r2SCAN meta-GGA gives the AlHfTaN4 (210) surface (P4122) a surface energy of 1.78 J/m².

r2SCAN meta-GGA gives Zr9W3CuC11 (Amm2) (no spin) an energy of formation of -0.66 eV per atom.

r2SCAN meta-GGA predicts that the PtCuAl4 (101) surface (P4/mmm) has a surface energy of 1.38 J/m².

r2SCAN+rVV10 predicts that thallium gallium telluride (C2/c) has a bulk modulus of 24 GPa.

HSE06 hybrid DFT predicts that K2Mg4TiF14 (C2/m) has a calculated least direct gap of 6.46 eV.

r2SCAN meta-GGA predicts that the HgZr4N3 (01-15) surface (R-3m) has a work function of 3.09 eV.

r2SCAN+U+rVV10 predicts that the CuVMoO6 (110) surface (P-1) has a surface energy of 0.74 J/m².

HSE06+D3 predicts that Li2CO3·H2O (P21/c) has a net moment of 0.00 μB per atom.

r2SCAN+rVV10 predicts that the KNbTe2 (10-11) surface (P31m) (remark: may be polar) has a surface energy of 0.48 J/m².

r2SCAN meta-GGA predicts that the (113) surface of Y4Mg3Si2 (Amm2) has a surface energy of 1.00 J/m².

HSE06 hybrid DFT gives ordered Cd0.5Zn0.5GeO3 (R-3) a calculated least direct gap of 4.00 eV and a calculated band gap with spin-orbit coupling of 3.82 eV.

r2SCAN meta-GGA predicts that the Gd7HfV7SiO32 (010) surface (Fmm2) has a surface energy of 0.65 J/m².

r2SCAN meta-GGA gives LiY2Sc3Si2Te (I4/mmm) (remark: the magnetic order is undecided) a net moment of 0.25 μB per atom.

r2SCAN meta-GGA predicts that the Fe7Ga (001) surface (I4/mmm) has a surface energy of 2.04 J/m².

r2SCAN meta-GGA predicts that the (102) surface of Ta2Ru2SnTe (I-42d) has a surface energy of 1.98 J/m².

HSE06 hybrid DFT predicts that Cd2BeTe3 (Cmc21) (carriers: holes) has a hole mass in HSE06, in the lightest direction of 0.33 mₑ, a hole mass in HSE06, in the heaviest direction of 0.96 mₑ, an assured density-of-states mass of the holes in HSE06 of 0.44 mₑ, a complexity factor of the holes in HSE06 of 0.9, an assured complexity factor of the holes in HSE06 of 0.9 and a least vertical distance from the holes' band to the next, near its edge, in HSE06 of 0.06 eV.

HSE06 hybrid DFT predicts that P4O6 (P21/m) has a calculated least direct gap of 4.89 eV.

r2SCAN+rVV10 predicts that ordered Ba6Ga1.5Al0.5TeO12 (Pm) has an energy of formation of -2.67 eV per atom.

r2SCAN meta-GGA predicts that Fe5Co6Al (Immm) has a density of 7.99 g/cm³, an energy above competing phases of 1 meV/atom, a cohesive energy of 4.88 eV/atom and a states at Fermi level of 0.19 per eV per atom.

r2SCAN meta-GGA gives NaMg15Hf15VB64 (P6/mmm) a volume of 9.8 Å³ per atom.

r2SCAN meta-GGA gives the Nb2Fe2CoSi (112) surface (Cmcm) a work function of 3.89 eV.

r2SCAN meta-GGA gives Zn23SiS24 (Cm) a density of 4.03 g/cm³, an energy above competing phases of 57 meV/atom and a cohesive energy of 3.19 eV/atom.

r2SCAN+rVV10 predicts that ordered Mg0.5Cd0.5Te (Pna21) has an electron mass in the lightest direction of 0.15 mₑ, an electron mass in the heaviest direction of 0.19 mₑ, an electrons' distance to the next band at their edge of 0.53 eV, an electrons' least distance to the next band, among the states near their edge of 0.46 eV, a distance from the electrons' edge to the other spin's of 0.00 eV and a hole mass in the lightest direction of 1.07 mₑ.

r2SCAN meta-GGA predicts that La2Pd (C2/m) has an energy of formation of -0.56 eV per atom.